pristine Mo(110) compared with an amorphous Si3N4 surface carrying 4.3 NH2 and 4.3 NH groups per nm², initial uptake of Mo(CO)6 after the inhibitor benzotriazole (100 Pa; a full layer wherever it stays), precursor at 10 Pa; transition-state theory on optB88-vdW//r2SCAN+rVV10 (no better than guessing on published processes) (remark: r2SCAN+rVV10 missed its lab check on sticking probabilities; first steps on ideal surfaces, not a film's selectivity; one patch of a glass that a learned potential made; the limits are for a further step that takes 1 s or no time; the slab has a lower form; this approach missed its lab check on selectivity; uptake on Mo(110) is rough); minimum log10 ratio of the uptake rate on Mo(110) to that on Si3N4 at 250 °C: 11.0; minimum log10 ratio of the uptake rate on Mo(110) to that on Si3N4 at 350 °C: 6.8; upper bound of log_10(r_Mo(110)/r_Si3N4), r = uptake rate, at 250 °C: 13.9; upper bound of log_10(r_Mo(110)/r_Si3N4), r = uptake rate, at 350 °C: 12.2